First-principles data

When the polar Pca2₁ phase of ZrO₂ with 3.12 cat.% Sr and compensating vacancies on 1.56% of O sites (in-plane cell vectors of the polar phase's (001) plane scaled by -2% biaxial strain, own orientation of lowest energy, one special quasi-random Zr₃₁SrO₆₃ cell) is calculated with r²SCAN+rVV10, the effective coordination number of Sr is 6.2, the mean bond length around Sr is 2.443 Å, the effective coordination number of Zr is 6.6, the mean bond length around Zr is 2.141 Å, the effective coordination number of O is 3.3 and the mean bond length around O is 2.142 Å.
When antipolar orthorhombic (Pbca) HfO2 with Sr on 3.12% of the cation sites and compensating vacancies on 1.56% of the O sites (clamped to the polar phase's (111) plane at +1% biaxial strain, in its own lowest orientation, one quasi-random Hf31SrO63 cell) is calculated with r²SCAN+rVV10, the effective coordination number of Sr is 6.5, the mean bond length around Sr is 2.472 Å, the effective coordination number of Hf is 6.7, the mean bond length around Hf is 2.137 Å, the effective coordination number of O is 3.4 and the mean bond length around O is 2.137 Å.